Formula	Symmetry	System	Method	Result
AlZnAsS	R3m	(11-20)-oriented surface, 3.9 Å film	DFT-HSE06	calculated smallest direct gap 3.476 eV
Sc3CoGa3Sn2	P-62m	(10-10) surface, 12.0 Å film	MACE-MPA-0 (machine-learned potential)	specific surface energy 0.87 J/m^2